Ti2V10W3Ag5 in P4/mmm by r2SCAN → mass per unit volume 9.34 g/cm3, atomization energy per atom 4.73 eV atom⁻¹, N(E_F) 0.994 per eV per atom
GdAg14Cd6GaSn6Te14Se14 in P1 by r2SCAN+rVV10 → mass per unit volume 5.95 g/cm3, decomposition energy ΔE_d (compound minus competing phases) 76 meV per atom, atomization energy per atom 3.08 eV atom⁻¹